Calculated properties

Within PBEsol, the band of the Si-O stretch of O bonded to C and Si (mixed with the symmetric Si-C stretch of CH3 bonded to Si; one mode per cell) at the reacting site after the step O-H* + SiMe3(OEt) → O-SiMe2(OEt)* + CH4 on α-cristobalite SiO2(101) with a single-silanol density of 4.9 nm⁻² (1.6 nm² surface cell) (remark: such values missed their lab check in r2SCAN+rVV10; the product may have lower forms) is found to have a harmonic frequency of 720 cm^-1. Within PBEsol, the band of the rock of CH2 bonded to C and two Ru (the 3rd highest in wavenumber of 3 such; one mode per cell) at the reacting site after the step Et* → CH2=CH2* + H* (earlier: Et is adsorbed alone) on bare Ru(0001) (1.0 nm² cell) (remark: such values missed their lab check in r2SCAN+rVV10; the product may have lower forms) is found to have a harmonic frequency of 672 cm^-1. Within RPBE at r²SCAN's lattice, a Si(Ga)-Si(Ga) pair in zinc-blende gallium phosphide (space group F-43m, no. 216) (charge 0, Cs symmetry, local vibrational mode: the 2nd highest of 6) (remark: the structure may be metastable in r2SCAN) is found to have a harmonic vibrational frequency (64-site supercell, single k-point) of 482 cm^-1. Within r²SCAN+rVV10, the band of the Al-O stretch of O bonded to Al and two Zn (one mode per cell) at the reacting site after the step AlMe2* → AlMe* + Me* (earlier: AlMe3 monomer dissociates at its bond to Me) on clean amorphous InGaZnO4 surface (1.2 nm² surface cell) (remark: such values missed their lab check in r2SCAN+rVV10; one small patch, and a learned potential made the glass; the product may have lower forms) is found to have a harmonic frequency of 842 cm^-1 and a harmonic vibrational frequency upon H-to-D isotopic substitution of 835 cm^-1. Within r²SCAN+rVV10, the band of the antisymmetric Si-H stretch of SiH3 bonded to Ge (2 modes per cell) at the reacting site after the step SiH3CH3(g) → SiH3* + CH3* (at the two atoms of one dimer (bare Si and bare Ge)) on otherwise H-passivated Si(001)-(2×1) surface (2.4 nm² surface cell) (remark: the product may have lower forms) is found to have an intensity-weighted ⟨ν̃_harm⟩ of 2214 cm^-1, a Morse-estimated fundamental ν_01 of 2137 cm^-1 and a harmonic vibrational frequency upon H-to-D isotopic substitution of 1599 cm^-1. Within PBEsol at r²SCAN's lattice, a V(O)-C(O) pair in polar orthorhombic hafnia (space group Pca21, no. 29) (charge +3, at a 3-fold site of O and a 4-fold site of O, C1 symmetry, local vibrational mode: the only one, mainly a stretch of O-C) (remark: its lab check passed, but had no case like this) is found to have a harmonic vibrational frequency of 1068 cm^-1. A F(i)-O(N) pair in wurtzite gallium nitride (charge 0, Cs symmetry, local vibrational mode: the 2nd highest of 5, mostly of atoms other than the defect's O and F) was studied in HSE06 at r²SCAN's lattice (remark: may lie within the host's longitudinal optical band), where its harmonic vibrational frequency (72-site supercell, single k-point) equals 752 cm^-1. Within r²SCAN+rVV10, a gain peak (mostly the wag of CH2 bonded to two C) in the infrared difference spectrum (after less before, reacting groups only, field normal to the surface, 20 cm-1 line width) of the step N-H* + Si(nPr)(OMe)3 → N-Si(nPr)(OMe)2* + MeOH on β-Si3N4(0001) with 6.0 NH2 and 6.0 NH per nm² (1.5 nm² cell) (remark: such values missed their lab check in r2SCAN+rVV10; the product may have lower forms) is found to have a harmonic frequency of 1354 cm^-1.